[PBEsol+U+V (U and V by linear response)] SrBiMnFeO6 (space group R3), element: Mn: band gap by PBEsol+U+V = 1.27 eV
[PBEsol+U+V (U and V by linear response)] cobalt dioxide (space group C2/m), element: Co: band gap by PBEsol+U+V = 1.38 eV
[PBEsol+U+V (U and V by linear response)] ZnVO3 (space group C2/c), element: V: band gap by PBEsol+U+V = 2.37 eV